1. Ir7Pt (space group Fmm2), -1.5% uniaxial strain along [001]: PET-OMAD-S (machine-learned potential) energy relative to the unstrained cell 5.383 meV/atom, uniaxial stress, positive in tension -8.404 GPa
2. akimotoite (MgSiO3) (space group R-3), -3% biaxial strain in the (11-20) plane: rigid-ion Morse (force field) energy relative to the unstrained cell 18.41 meV/atom, mean in-plane stress, positive in tension -11.38 GPa
3. coesite (silicon dioxide) (space group C2/c), -2% biaxial strain in the (100) plane: Vashishta (force field) energy relative to the unstrained cell 2.812 meV/atom, mean in-plane stress, positive in tension -1.950 GPa
4. SnHgCu2S4 (space group I-42m), -3% biaxial strain in the (001) plane: r2SCAN meta-GGA energy relative to the unstrained cell 9.355 meV/atom, mean in-plane stress, positive in tension -2.305 GPa
5. GeSi13 (space group Cm), -0.8% uniaxial strain along [010]: PET-OMAD-S (machine-learned potential) energy relative to the unstrained cell 0.590 meV/atom, uniaxial stress, positive in tension -1.123 GPa
6. InCoMn2 (space group F-43m), +2.4% biaxial strain in the (001) plane: PET-OMat-S (machine-learned potential) energy relative to the unstrained cell 2.731 meV/atom, mean in-plane stress, positive in tension 1.925 GPa
7. BeHg4Te5 (space group I-4), +2.4% biaxial strain in the (001) plane: optPBE-vdW energy relative to the unstrained cell 4.209 meV/atom, mean in-plane stress, positive in tension 0.827 GPa
8. Cu5Ge (space group C2/m), -3.6% biaxial strain in the (100) plane, other dimensions held: r2SCAN meta-GGA (remark: doubtful) energy relative to the unstrained cell 39.05 meV/atom
9. Fe2RhOsLa4Si8 (space group Cm), +1.5% biaxial strain in the (001) plane, other dimensions held: PET-OMat-S (machine-learned potential) energy relative to the unstrained cell 6.889 meV/atom, mean in-plane stress, positive in tension 3.801 GPa
10. NaHCl2 (space group Pnnm), +4.5% uniaxial strain along [010], other dimensions held: SevenNet-l3i5 (machine-learned potential) energy relative to the unstrained cell 2.838 meV/atom, uniaxial stress, positive in tension 0.876 GPa
11. Mo3Ti (space group R-3m), +1.5% biaxial strain in the (11-20) plane: SevenNet-0 (machine-learned potential) energy relative to the unstrained cell 3.389 meV/atom, mean in-plane stress, positive in tension 2.321 GPa
12. Ir10VTa (space group Imm2), +3.6% biaxial strain in the (001) plane, other dimensions held: PET-OMat-S (machine-learned potential) energy relative to the unstrained cell 77.39 meV/atom, mean in-plane stress, positive in tension 21.89 GPa